DFT results

CsRb2NbSe3Te (space group Cm, monoclinic), under uniaxial strain of +3% in the [010] direction, other dimensions fixed by HSE06 hybrid DFT -> theoretical minimum direct energy gap 2.622 eV